1. 180° ferroelectric domain wall parallel to (100) in the polar orthorhombic (Pca2_1) phase of Hf₀.₅Zr₀.₅O₂, with the tetragonal pattern reversed and the polar layers in register, cations ordered in planes that alternate along b: r²SCAN+rVV10 (remark: not checked against measurements) wall energy 235.6 mJ/m², coherent wall-motion barrier per step with O passing through the cation plane 55.6 mJ/m², field that removes the barrier for the whole wall to move at 0 K (with oxygen crossing the cation plane) 2.9 MV/cm, change in polarization across the wall, with oxygen crossing the cation plane 134.1 μC/cm2, domain-wall expansion (wall-normal) -6 pm
2. clean Si(111)-2×2 with adatoms, band of the symmetric B-H stretch of BH3 bonded to Si (one mode per cell) at the reacting site after the step B2H6(g) → BH3* + BH3(g) (at an adatom and the nearest rest atom (bare Si and bare Si)), 1.5 nm² cell: rev-vdW-DF2 (remark: the product may have lower forms) average length of the bonds undergoing the stretching vibration 1.224 Å
3. hydroxylated α-quartz SiO₂(0001) with 9.7 geminal silanols per nm², etch step (*O)2Si(OH)2 + HF(g) + H2O(g) → (*O)2SiF(OH) + H2O(g) + H2O(g) (HF replacing OH, with H2O as the proton's relay), 1.44 nm² cell: HSE06-D3(BJ)//r²SCAN+rVV10 (remark: not checked against measurements) pre-reaction coadsorption energy of both molecules, negative when bound -1.01 eV, energy of the separated products relative to the separated reactants -0.07 eV, ΔE from separated reactants to adsorbed products, prior to desorption -1.15 eV, combined desorption energy of the two gas-phase products 1.09 eV
4. fcc-Rh(111)/hcp-Ti(0001)/fcc-Rh(111) with a 7-atomic-layer Ti film, listed from the bottom up, matched at 16:13:16 surface cells, strained by up to 1%, each crystal's close-packed rows turned from the last one's by 14° then 14°, the two leads twinned: PBEsol + Landauer transport (remark: the same calculation in r2SCAN missed its lab check on sharp joins of pure metals; an idealized interface) RA 3.24 fΩ m², mean reflection coefficient for electrons 87.8 %, Landauer conductance per unit area 0.2709 ×10¹⁵ S/m²